First-principles data

tetragonal yttrium palladium zinc silicide Y2Pd3ZnSi4 (P-4m2, No. 115), cobalt replacing palladium (4-fold site), 1 out of 12
functional: HSE
density of states within about 0.4 eV of the Fermi energy: 0.288 states/eV per atom